According to DFT (PBEsol), PdDyRbO3 [Imm2, no. 44] has a maximum site-projected spin moment of 4.786 μB, a density of electronic states g(E) within roughly 0.2 eV on either side of the Fermi level of 1.239 states/eV per atom and a DOS spin polarization near EF of -99.34 %.